Calculated properties

According to HSE, interstitial oxygen near the SiO2-on-Si0.5Ge0.5(001) interface, Si0.5Ge0.5 strained to Si (in the Si0.5Ge0.5, 0.9 Å from interface 2, relaxed at charge 0 with bonds to 1 Ge + 1 Si and at charge -2 with bonds to 2 Si) (remark: one site in one model; one charge is only metastable; its rebonding leaves an atom further out short of a bond; its depth differs with its charge; this method missed its lab check) has a vertical level above valence band of Si0.5Ge0.5 (charge -1 to -2) of 0.93 eV, a relaxation energy after the vertical transition (charge -1 to -2) of 0.09 eV and a mass-weighted displacement ΔQ between the charge states (-1/-2) of 2.0 amu^½ Å.